Calculations on Co3Sn2AgIn2 (R3m) with PET-OMat-S (machine-learned potential) yield a frequency of the lowest Γ-point optical mode (negative values denote imaginary frequencies) of 60.10 cm-1.
With DFT (PBEsol), we obtain for CoFeNiPt (Pmmm) (biaxially strained by -1% in the (001) plane) a lattice constant a of 3.547 Å, a lattice parameter b of 3.572 Å, a lattice constant c of 3.722 Å, a mass per unit volume of 12.98 g/cm3, a mean nearest-neighbour (NN) spacing of 2.517 Å and a shortest center-to-vertex distance in the Fe coordination polyhedron of 2.517 Å.
With DFT (PBE), we obtain for BFeMnNi (I$\bar{4}$) a lattice constant a of 8.485 Å and a lattice constant c of 4.161 Å.
As measured, unstrained GaAs (cubic, F-43m) has a bulk modulus of 75 GPa. With DFT (PBEsol), we obtain for rock-salt GaAs (Fm-3m) (on the lattice of GaP) an incompressibility of 141 GPa.
Calculations on MoN$_{4}$Nb$_{3}$ (P$\bar{6}$m2) with DFT (PBEsol) yield a mean atomic volume of 10.3 Å^3/atom.
Calculations on SSe$_{5}$Sn$_{2}$Ta (P3m1) with r²SCAN+D3(BJ) yield a mean atomic volume of 24.3 Å^3/atom.
Calculations on AlSeTe$_{3}$YZn (P1) with DFT (PBEsol) yield a mean atomic volume of 29.9 Å^3/atom.
With SevenNet-l3i5 (machine-learned potential), we obtain for ScHfAu4Si2 (Amm2) (-0.8% biaxial strain in the (001) plane) a strain energy of 1.049 meV/atom and an average in-plane stress (tensile positive) of -1.181 GPa.
Calculations on C10H10Cl2HgN6O2 (P-1) with DD-RSH-CAM yield a computed band gap of 5.66 eV.
Calculations on Li3NbS3Se (R3m) with r2SCAN meta-GGA yield a computed band gap of 2.96 eV.
Calculations on MgO$_{4}$Sr (C2/m) (at a pressure of 12 GPa) with r2SCAN meta-GGA (remark: doubtful) yield a m$_{h}$* (harmonic average over directions) of 1.293 m0.
Calculations on sodium tetraselenophosphate (Na$_{3}$PSe$_{4}$) (Pmn2$_{1}$) (same cell size and shape as Ag$_{3}$PSe$_{4}$) with HSE06 hybrid DFT yield a computed band gap of 2.20 eV.